DFT results

* the gas-phase dissociation Al(OH)2 → Al(OH) + OH: r2SCAN-D4//ωB97X-D3(BJ) (remark: not checked against measurements) energy required to break the bond at T = 0 K 3.57 eV
* C₂H + C₂H dissociation channel of the isolated C₄H₂ molecule, parent molecule: butadiyne: PBE0-D3(BJ)//ωB97X-D3(BJ) (remark: not checked against measurements) energy required to break the bond at T = 0 K 7.20 eV